First-principles data

We ran HISS on H-decorated Al vacancy near the interface of amorphous Al2O3 on amorphous InGaZnO4 (1.8 angstroms inside the Al2O3 (amorphous) from interface 1) (remark: one site in one model; a metastable level in HSE06; the same calculation in HSE06 missed its lab check) and found that its transition level above valence band of amorphous InGaZnO4 (-1/-2) is 1.40 eV. We ran TASK on O_i near the a-HfO2/a-InGaZnO4 interface (0.8 Å into the amorphous HfO2 layer from interface #2, charge-0 geometry bonded to 1 Hf + 1 In + 1 O, charge--2 geometry bonded to 3 Hf + 1 In) (remark: one site in one model; a metastable level in HSE06; the same calculation in HSE06 missed its lab check) and found that its transition level above valence band of amorphous InGaZnO4 (0/-1) is 1.29 eV. When Ga_Si defect near the interface between amorphous SiO2 and the amorphous InGaZnO4 beneath it (at a depth of 5.7 Å in amorphous SiO2 from interface 2, 4-fold coordinated by O) is calculated with r2SCAN meta-GGA (remark: one site in one model; a metastable level in HSE06; the same calculation in HSE06 missed its lab check), the transition level above valence band of amorphous InGaZnO4 (0/-1) is 0.22 eV.